monoclinic (P21/c) ZrO2 with Ba on 6.25% of the cation sites and compensating vacancies on 3.12% of the O sites, clamped to the polar phase's (111) plane at +2% biaxial strain, in its own lowest orientation, one quasi-random Zr30Ba2O62 cell by LDA (remark: not checked against measurements) -> mean static relative permittivity at constant strain 20.9, out-of-plane static permittivity at fixed strain, long axis about 55° and twofold axis about 55° from the film normal, with the normal inside the obtuse monoclinic angle 21.8, ⟨ε_∞⟩ 5.39, lowest principal low-frequency permittivity at constant strain, electronic plus ionic 17.9, second-largest principal static permittivity at constant strain 22.0, largest principal low-frequency dielectric constant, clamped (fixed strain) 22.7
the gas-phase ligand exchange GeCl4 + AlH3 → GeHCl3 + AlH2Cl by transition-state theory with Eckart tunneling on PW6B95-D3(BJ)//ωB97X-D3(BJ) (remark: not checked against measurements; part of the path wasn't followed, so the barrier may be higher; overstated, as the saddle lies below the reactants) -> base-10 logarithm of the limiting high-pressure rate constant k_∞ in cm³ molecule⁻¹ s⁻¹ at 100 °C -11.5, base-10 logarithm of the limiting high-pressure rate constant k_∞ in cm³ molecule⁻¹ s⁻¹ at 200 °C -11.9, base-10 logarithm of the limiting high-pressure rate constant k_∞ in cm³ molecule⁻¹ s⁻¹ at 300 °C -12.0, base-10 logarithm of the limiting high-pressure rate constant k_∞ in cm³ molecule⁻¹ s⁻¹ at 400 °C -12.2
amorphous SiO2 with 4.1 OH per nm², C atom (in C6H6N; bonded to 2 C and N) of the adsorbed product of the step OH* + aniline → NHPh* + H2O, coverage 0.69 per nm² by HSE06 ΔSCF on r²SCAN+rVV10 geometries (remark: not checked against measurements; one small patch, and a learned potential made the glass; the surface is metastable, as it has a lower form; the product may have lower forms) -> ΔBE(C 1s) vs. C bonded to N and 2 C in C6H5NH2(g) 0.01 eV
isolated W adatom on Ta(110) with 25% Al in the top layer by RPBE (remark: the same calculation in r2SCAN+rVV10 missed its lab check on metal adatoms; the added element's arrangement is assumed) -> adsorption energy relative to the free atom (negative = bound) -6.054 eV
Al3Zr (I4/mmm, tetragonal), Zr_i, D023-type, most favourable hollow-site position identified, excluding dumbbell configurations by r2SCAN -> Ω_rel (supercell size: 128 sites) 29.1 Å³
clean Ru(0001), C atom (in C6H5S; bonded to H and 2 C, and to Ru of the surface; C-C 1.44 Å, C-surface Ru 2.18 Å; one of 2 alike) of reacted PhSH (split into C6H5S (on Ru) and H (on Ru)), adsorbate coverage of 0.99 per nm² by r²SCAN on r²SCAN+rVV10 geometries (remark: other products may be lower) -> Bader atomic charge q(C) in the electronic ground state -0.14 e, Bader charge on core-ionised C, counting the hole's positive charge -1.23 e, core-hole-induced increase in the adsorbate's Bader electron count (overestimates CT) 0.87, difference between the highest and lowest initial-state C 1s shifts of like atoms 0.06 eV
step from cyclo[CH2CH2CHCHCH2CHCHCH]* and O* (initial state) to cyclo[CH2CHCHCH2CHCHCHCH]* and OH* (final state) on the Cu(111) facet by harmonic transition-state theory on optB88-vdW//rev-vdW-DF2 (remark: the same calculation in rev-vdW-DF2 missed its lab check on barriers) -> log10 k_fwd (s⁻¹ per site, unit coverages) at 200 °C 8.2, log10 k_fwd (s⁻¹ per site, unit coverages) at 300 °C 9.1, log10 k_fwd (s⁻¹ per site, unit coverages) at 400 °C 9.6, log10 of the reverse rate coefficient in s⁻¹ per surface site at 300 °C, for unit coverages of the reacting species 7.3
isolated Zn⁰–Cd⁰ atom pair, lowest-energy state found, zero impact parameter, as a function of c.m. collision energy by scalar-relativistic Hartree-Fock (remark: not checked against measurements) -> internuclear separation at closest approach for E = 1 eV 2.480 angstrom, internuclear separation at closest approach for E = 3 eV 2.069 angstrom, internuclear separation at closest approach for E = 10 eV 1.690 angstrom, internuclear separation at closest approach for E = 30 eV 1.396 angstrom, internuclear separation at closest approach for E = 100 eV 1.118 angstrom, internuclear separation at closest approach for E = 300 eV 0.867 angstrom
gas-phase dissociative electron attachment e⁻ + MoO(acac) → MoO⁻ + acac, acac: acetylacetonato by PBE0-D3(BJ)//ωB97X-D3(BJ) (remark: not checked against measurements; a ground state's spin is unsure) -> thermochemical onset at 0 K 4.07 eV
beta-Ga2O3 (C2/m), vacancy on O's site, threefold (two octahedral Ga neighbors) O site, neutral, 1e20 defects/cm³, 300 K, relaxation-time approximation by PBEsol (partly with r²SCAN force constants) + T-matrix and Boltzmann transport (remark: the same calculation in r2SCAN missed its lab check; a lower structure may have been missed; this charge state may not be the stable one) -> phonon frequency at 50% thermal conductivity accumulation 2.3 THz, MFP at the 50% point of the phonon thermal conductivity accumulation function 44 nm
pristine am-InGaZnO4 surface, O atom (bonded to C, and to Zn of the surface; accepting an H bond from O) of intact adsorbed hexafluoroacetylacetone (enol), adsorbate coverage of 0.86 per nm² by r²SCAN on r²SCAN+rVV10 geometries (remark: one small patch, and a learned potential made the glass; at best metastable, as a reacted form is lower; a bond of the surface opens) -> Bader atomic charge q(O) in the electronic ground state -1.22 e, Bader charge on core-ionised O, counting the hole's positive charge -0.72 e, core-hole-induced increase in the adsorbate's Bader electron count (overestimates CT) 0.22
the gas-phase reaction IrI3 + H2 → IrHI2 + HI by ωB97M-V//PBE0-D3(BJ) (remark: not checked against measurements; a ground state's spin is unsure) -> enthalpy of reaction at 298 K 16.5 kJ mol⁻¹, reaction free energy at 298 K and 1 bar 8 kJ mol⁻¹, reaction free energy at 500 K and 1 bar 2 kJ mol⁻¹, reaction free energy at 700 K and 1 bar -4 kJ mol⁻¹
amorphous Al2O3 with 7.2 OH per nm², bis(ethylcyclopentadienyl)ruthenium adsorbed on a full inhibitor layer of acetic acid (bound by AcOH + OH* → C2H3O2* + H2O; 5.4 per nm²), 1.11 nm² cell by r²SCAN+rVV10 (remark: crowded by its periodic images; one patch of a glass that a learned potential made; the reference layer relaxed to a lower form; the slab has a lower form) -> shortest distance from the molecule's H to an inhibitor's O 2.27 angstrom, precursor Ru height relative to the top of the undisturbed layer (highest heavy atom) 2.3 angstrom, net QTAIM (Bader) charge of the adsorbed species 0.01 e
germanium dangling bond with two Ge neighbors and one O neighbor, near the interface between Ge(001) and SiO2, 0.6 Å into the Ge from interface 1, total charge 0, reaction: Ge-H → bare Ge + H in a nearby bond by RPBE + transition-state theory with a kT/h prefactor (remark: one path at one site in one model; not checked against measurements) -> log10 k_f (k_f in s⁻¹, ZPE-corrected) at 125 °C -6.2, log10 k_f (k_f in s⁻¹, ZPE-corrected) at 400 °C 1.8, log10 of the backward rate constant in s⁻¹, including ZPE correction, at 125 °C 5.7, log10 of the backward rate constant in s⁻¹, including ZPE correction, at 400 °C 8.9
Be_In in free-standing monolayer InSe by r²SCAN+rVV10 + SOC (remark: such values missed their lab check) -> (0/+) defect level above the top of the valence band 0.67 eV, (0/+) defect level below the bottom of the conduction band 1.38 eV, ε(+1/0) − E_vac -5.57 eV, (-/0) defect level above the top of the valence band 1.01 eV, (-/0) defect level below the bottom of the conduction band 1.04 eV, ε(0/-1) − E_vac -5.23 eV
SiMe3(OMe) adsorbed on W(110), with half a layer of O in threefold hollows (2×1), coverage 0.88 per nm², reacted: split into SiC3H9 (on O) and CH3O (on W), 1 Si-O bond opened by r²SCAN+rVV10 (remark: not checked against measurements; other products may be lower) -> reactive adsorption energy from the gas (negative if exothermic) -1.56 eV
fluorine-terminated silicon (100) in the 2×1 reconstruction (one F at each end of every dimer), one impact of a neutral 35 eV Ar atom, incident along the normal, aimed at a point 0.1 Å from the highest Si atom, on a line that passes 0.59 Å from F 1.5 Å above the top and 0.10 Å from Si at the top, slab at 0 K by r²SCAN molecular dynamics (remark: not checked against measurements; one trajectory, not a mean) -> kinetic energy of the scattered Ar 0.81 eV, E_f/E_i of the scattered Ar 2.3 %, θ_out of reflected Ar w.r.t. the surface normal 14 °, change in flight direction of the Ar projectile on reflection 166 °
reaction AlH2(Cp)* → AlH2* + (Cp)* on Al-terminated γ-TiAl(110) by rev-vdW-DF2 (remark: this method missed its lab check; a bond is so stretched that an adsorbate may be little more than its pieces) -> forward barrier E_a,fwd, referenced to the adsorbed reactant 0.76 eV
Mo deposition on an Mo(321) substrate by thermal ALD with sequential exposures to MoOCl4 and then B2H6, doses: 10 Pa for 2 s then 100 Pa for 10 s, with 5 s purges by a mean-field microkinetic model on optB88-vdW//rev-vdW-DF2 (worse than guessing on published processes) (remark: this model missed its lab check; every site acts as a step edge in the model; saturation is unsure, as dense layers rebuild the surface; no growth of Mo, with solid B favoured; that may be false, as this functional puts deposition too far uphill) -> net Mo atom uptake per ALD cycle at 400 °C 0.00 atoms/nm²
Si4O5N2 on (001)-oriented Si, Si atom (bonded to 3 Si at 2.35 to 2.51 Å; 1.9 Å from the defect's centre; 5.8 Å into the Si from the interface) at a Si vacancy (charge 0; 5.1 Å into the Si from the interface) in a stack by r²SCAN ΔSCF on HSE06 geometries (remark: atoms' shifts narrowly missed their lab check; one small model of the interface; the frozen core made Si's shifts 12% too large in test molecules) -> Si 2p core-level shift relative to the same atom in the defect-free structure 0.28 eV
pyridine adsorbed on bare GaAs(110), non-dissociative adsorption, θ = 0.74 nm⁻² by ωB97M-V//r²SCAN+rVV10 (remark: the same calculation in r2SCAN+rVV10 missed its lab check) -> E_ads (negative for stable adsorption) -1.42 eV
electron-impact dissociative attachment of TaOI2 gas forming TaI2 and O⁻ by B2GP-PLYP-D3(BJ)//ωB97X-D3(BJ) (remark: not checked against measurements; a ground state's spin is unsure) -> thermochemical onset at 0 K 6.96 eV
interstitial O in amorphous Ga-Zn oxide (Ga:Zn = 5:1), at a site where it rests at charge 0 as a peroxide ion, with O bonded to Ga at 2.06 Å, Ga at 2.07 Å, and O bonded to Ga at 1.93 Å, Ga at 2.06 Å by HSE06 (relaxed in HSE06) (remark: a learned potential made the glass; not checked against measurements, and a related check on crystals missed; one site in one model) -> (-/0) defect level below the bottom of the conduction band 1.09 eV, (2-/-) defect level below the bottom of the conduction band 2.26 eV, (2-/0) defect level above the top of the valence band 1.73 eV, (-/0) defect level above the top of the valence band 2.31 eV, (2-/-) defect level above the top of the valence band 1.14 eV
supported W_4 cluster on bare TiN(100), most favorable adsorption geometry found, cluster unreacted with the surface by PBEsol (remark: the same calculation in r2SCAN+rVV10 missed its lab check) -> cluster binding energy per atom vs. separated adatoms on the surface (positive = bound) 2.56 eV, binding energy of one atom to the rest of the adsorbed cluster, relative to an isolated adatom (positive if bound) 4.47 eV, per-atom energy with the bulk metal as zero 2.54 eV, E_bind per atom, free-atom reference (positive = stable) 6.61 eV, ΔE of fission into supported clusters of size 2 and 2 4.04 eV